DFT results

crystal & space group & case & functional & remark & result \\
\hline
monoclinic F$_{16}$Ge$_3$MoO$_2$Te$_3$ & No. 5 & - & r2SCAN+D4 & - & calculated E$_g$ (direct) 2.22 eV \\
hexagonal CsHfSb$_7$Sn$_7$V$_{12}$ & No. 187 & - & r2SCAN+rVV10 & - & E$_f$ -0.27 eV atom⁻¹ \\
orthorhombic AgBa$_3$F$_{48}$P$_8$ & No. 22 & - & r²SCAN & - & calculated density 3.00 g/cm3; formation energy ΔE$_{cp}$ relative to the most competing phases 15 meV per atom; crystal binding energy relative to isolated atoms 4.27 eV atom⁻¹ \\
cubic As$_6$Ru$_7$Ti$_4$ & No. 229 & interstitial He atom (He$_\text{i}$) & revTPSS & in a cell of 17 atoms & E$_{bind}$ (single He interstitial) -2.03 eV; effective volume of one added helium atom 5.7 Å3 \\
orthorhombic LaNaO$_7$Ta$_2$ & No. 74 & ion: O, by: vacancy, directions: 1 & a learned potential (on structures that it relaxed and DFT didn't) & - & activation energy for oxygen migration by the vacancy mechanism along the most favourable path, from a machine-learned interatomic potential 3.09 eV \\
SnF2 & Pbcn & - & DD-RSH-CAM with spin-orbit coupling & - & calculated DD-RSH-CAM direct–fundamental gap difference E$_g$,dir − E$_g$ 0.45 eV \\
monoclinic AlBe$_2$Gd$_3$O$_8$ & No. 14 & interstitial H atom (H$_\text{i}$) & r²SCAN & may include the filling of a band & E$_{bind}$ (single H interstitial) -2.22 eV \\
antiperovskite Cu$_3$NPd & - & - & r²SCAN & - & calculated density 9.02 g/cm3; formation energy ΔE$_{cp}$ relative to the most competing phases 144 meV per atom; electronic density of states at the Fermi level N(E$_F$) 0.06 per eV per atom \\
tetragonal Al$_2$Hg$_3$Mg$_8$S$_2$Se$_{12}$ & No. 115 & - & HSE & - & calculated band-gap energy 1.59 eV \\
tetragonal CrSiZr & No. 129 & - & r²SCAN & - & magnetization M 0.00 Bohr magnetons per atom \\
orthorhombic MgRb$_2$S$_4$Si & No. 70 & - & HSE & - & E$_f$ -1.33 eV atom⁻¹ \\
tetragonal Ca$_3$Cs$_4$I$_{10}$ & No. 139 & - & G0W0 with spin-orbit coupling & - & calculated band-gap energy 5.92 eV \\
Sr3W2O9 & C2/c & - & r²SCAN & - & E$_f$ -2.92 eV atom⁻¹ \\
cubic Ag$_2$LiSc & No. 225 & - & r²SCAN & - & magnetization M 0.00 Bohr magnetons per atom \\
triclinic N$_8$O$_2$Ti$_9$ & No. 2 & - & r²SCAN & - & B$_0$ 250 GPa \\
orthorhombic C$_2$Cr$_3$MoN$_2$ & No. 42 & - & r²SCAN & - & calculated density 7.26 g/cm3; formation energy ΔE$_{cp}$ relative to the most competing phases 224 meV per atom; crystal binding energy relative to isolated atoms 5.36 eV atom⁻¹; electronic density of states at the Fermi level N(E$_F$) 0.42 per eV per atom \\
monoclinic F$_7$PbSb & No. 14 & - & HSE & - & calculated band-gap energy 5.52 eV \\
hexagonal Ba$_{25}$O$_{32}$Ra$_7$ & No. 187 & - & r²SCAN & - & B$_0$ 73 GPa \\
LaNbNi2Si2 & P-6m2 & (10-14) surface, no spin & r²SCAN & - & surface energy σ 1.83 J m-2 \\
monoclinic CuLa$_8$Ni$_2$Ru & No. 6 & - & r2SCAN+rVV10 & - & calculated band-gap energy 0.00 eV \\
rhombohedral Hf$_9$N$_8$Te$_8$ & No. 166 & - & r²SCAN & - & mean atomic volume 19.8 A^3/atom \\
tetragonal B$_8$Mn$_9$Pt$_2$ & No. 119 & - & r²SCAN & - & calculated density 8.86 g/cm3; formation energy ΔE$_{cp}$ relative to the most competing phases 39 meV per atom; crystal binding energy relative to isolated atoms 5.20 eV atom⁻¹; electronic density of states at the Fermi level N(E$_F$) 0.25 per eV per atom \\
monoclinic BiO$_{40}$Ta$_8$V$_7$ & No. 8 & - & r2SCANh & - & calculated band-gap energy 2.78 eV \\
Ni14CuZn5N4 & P4/m & - & r²SCAN & - & mean atomic volume 10.5 A^3/atom \\
orthorhombic As$_2$Na$_2$Ti & No. 72 & - & r2SCAN+rVV10 & - & area-weighted mean surface energy from the Wulff construction 0.51 J m-2; relative area of the most exposed facet family in the Wulff construction 36 %; flatness of the Wulff polyhedron 1.37; Wulff shape elongation 2.13; Wadell sphericity of the Wulff polyhedron 0.83; E$_f$ of a 5 nm nanoparticle -0.584 eV atom⁻¹ \\
rhombohedral Ca$_3$Ge$_7$Lu$_3$Ni$_{16}$ & No. 160 & - & r²SCAN & - & calculated density 8.43 g/cm3; formation energy ΔE$_{cp}$ relative to the most competing phases 51 meV per atom; crystal binding energy relative to isolated atoms 4.62 eV atom⁻¹; electronic density of states at the Fermi level N(E$_F$) 0.65 per eV per atom \\
monoclinic AgCu$_2$S$_2$TaTe$_2$ & No. 3 & - & r²SCAN & - & mean atomic volume 25.6 A^3/atom \\
rhombohedral C$_3$NSc$_8$ & No. 166 & - & r²SCAN & - & B$_0$ 94 GPa \\
RbSr2Th2Ti4VO16 & P21/c & - & r²SCAN & - & area-weighted mean surface energy from the Wulff construction 0.58 J m-2; relative area of the most exposed facet family in the Wulff construction 67 %; flatness of the Wulff polyhedron 3.6; Wulff shape elongation 1.04; Wadell sphericity of the Wulff polyhedron 0.67; E$_f$ of a 5 nm nanoparticle -3.315 eV atom⁻¹ \\
monoclinic Cu$_7$Na$_6$O$_{14}$ & No. 12 & (10$\bar{1}$) face & r²SCAN & - & surface energy σ 0.29 J m-2 \\
tetragonal Cu$_2$KSi$_2$ & No. 139 & - & r²SCAN & - & B$_0$ 75 GPa \\
trigonal Ac$_2$O$_3$ & No. 164 & - & HSE & - & calculated band-gap energy 4.95 eV \\